DFT results

When Hf2ZrSiO8 [P-42m] is calculated with PBEsol, the median of the energy distribution of optical transitions is 8.952 eV.
We ran HSE06+BSE on monoclinic As2S3 [P2_1/m] and found that its median of the energy distribution of optical transitions is 2.572 eV.
When Ruddlesden-Popper ZrBa2O4 (+2% uniaxial deformation along [001]) is calculated with OFR2, the median of the energy distribution of optical transitions is 8.078 eV, the strain energy per atom is 3.146 meV per atom and the applied uniaxial stress (σ > 0 for tension) is 3.127 GPa.
We ran TASK on tetragonal calcium gallium oxide Ca3Ga2O6 [I4/mmm] (+2% uniaxial deformation along [100]) and found that its median of the energy distribution of optical transitions is 10.66 eV.
We ran mTASK on trigonal SnCd2SSe2 [P-3m1] and found that its median of the energy distribution of optical transitions is 4.136 eV.
When trigonal platinum thallium fluoride PtTl2F6 [P-3m1] is calculated with r2SCAN, the median of the energy distribution of optical transitions is 7.174 eV.
When rhombohedral BiCa2SbO6 [R-3] is calculated with PBEsol, the median of the energy distribution of optical transitions is 6.506 eV.
We ran r2SCAN on CdSe [I-43m] and found that its median of the energy distribution of optical transitions is 5.162 eV.
We ran SCAN on BaAg2GeSSe3 [Cm] and found that its median of the energy distribution of optical transitions is 5.115 eV.
When trigonal Al5InAs4P2 [P3m1] is calculated with PBEsol, the median of the energy distribution of optical transitions is 4.231 eV.
When monoclinic Ba2GeS3 [C2/c] is calculated with SOGGA, the median of the energy distribution of optical transitions is 4.366 eV.
We ran HSE06 on triclinic SnAg2SrS3Se [P1] and found that its median of the energy distribution of optical transitions is 6.002 eV.
When monoclinic barium yttrium oxide Ba2Y2O5 [P2_1/c] is calculated with PBEsol (remark: doubtful: the cell's symmetry or starting geometry may have kept it from a lower structure), the median of the energy distribution of optical transitions is 7.738 eV.
When BaCrO4 [Pnma] is calculated with r2SCAN, the median of the energy distribution of optical transitions is 6.474 eV.
We ran TPSS on monoclinic cadmium magnesium tungsten oxide Cd2MgWO6 [P2_1/c] and found that its median of the energy distribution of optical transitions is 5.292 eV.
When HfZrPtS3Se3 [Cm] is calculated with rev-vdW-DF2, the median of the energy distribution of optical transitions is 2.752 eV.
When tetragonal francium nickel hydride Fr2NiH4 [I4/mmm] is calculated with PBEsol, the median of the energy distribution of optical transitions is 6.209 eV.
When K5H4F [R-3m] is calculated with PBEsol, the median of the energy distribution of optical transitions is 6.380 eV.
We ran r2SCAN on BaNiCl6 [R-3m] and found that its median of the energy distribution of optical transitions is 1.695 eV.
We ran r2SCAN on tetragonal Zn5OTe4 [I-4] and found that its median of the energy distribution of optical transitions is 4.646 eV.
When cinnabar CdTe (strained +3.6% in shear between [11-20] and [0001]) is calculated with LDA, the median of the energy distribution of optical transitions is 3.180 eV, the strain energy per atom is 2.511 meV per atom and the τ_shear is 0.750 GPa.
We ran LDA on antifluorite Mg2Ge and found that its median of the energy distribution of optical transitions is 2.654 eV.
We ran PBEsol on trigonal SnScIO6 [P312] (remark: doubtful: two programs disagree under PBEsol) and found that its median of the energy distribution of optical transitions is 5.164 eV.
We ran SCAN+rVV10 on monoclinic CaSrP4O8 [Cm] and found that its median of the energy distribution of optical transitions is 8.302 eV.